[r²SCAN] orthorhombic Co2InMg2 (Immm, orthorhombic): slope of ln(magnetic moment) vs. ln(volume) = 1.13, bulk modulus (K) = 73.4 GPa
[r²SCAN] Sr2LaIr9 (R-3m): heat of formation = -0.34 eV per atom
[r2SCAN+rVV10] CaCuVTe3 (P21/m): m(Cu) = -0.07 μ_B, m(V) = 2.24 μ_B
[r2SCAN+rVV10 shifted to the HSE06 gap] monoclinic C5H3CuIN3S (P21/c, monoclinic): index of refraction at 589 nm along a principal axis tilted 50° from a = 1.80, refractive index along the b axis at 589 nm = 2.07, index of refraction at 589 nm for light polarized 34° from the c-axis = 2.35